DFT results

Sr2PdLi in No. 123 by SCAN => mean atomic volume 30.7 Å³/atom
WNb3S7Te in Pm, at 4.5 GPa by r2SCAN+rVV10 => electronic DOS in a window of about ±0.4 eV centered on the Fermi energy 0.552 states/eV per atom
InBi2 in No. 191, under uniaxial strain of -0.8% in the [1-100] direction by DFT-PBEsol => mean atomic volume 29.9 Å³/atom
Ca2IrGaO6 in No. 12, biaxially strained by +0.75% in the (010) plane by DFT-HSE06 => largest on-site spin moment 1.260 μ_B
HfMn2Hg3 in No. 123 by HSE03 => computed Eg 0.00 eV
Cu2CdSnTe4 in I-42m, -1.2% biaxial strain in the (110) plane by BEEF-vdW => energy relative to the unstrained structure 2.070 meV per atom, half-trace of the in-plane stress tensor (compression negative) -0.839 GPa
CoPtNi3Al3 in Amm2 by DFT-HSE06 => computed Eg 0.00 eV
Mg2Y3Al in No. 164 by DFT-HSE06 => computed Eg 0.00 eV